{"compound": "monoclinic Sr4Bi4Mn2Nb4O23", "space_group": "C2/m", "method": "r2SCAN+U", "magnitude of the Mn spin magnetic moment with spin-orbit coupling [μB]": 3.11}
{"compound": "BaAg4Al9", "space_group": "I4/mcm", "method": "r²SCAN", "ε′(633 nm)": -13, "imaginary permittivity ε″ at 633 nm": 25}